Simulation summary

| Formula | Symmetry | Method | Calculated band gap [eV] |
|---|---|---|---|
| Sc2ZrO5 | Cmcm | HSE06 | 6.21 |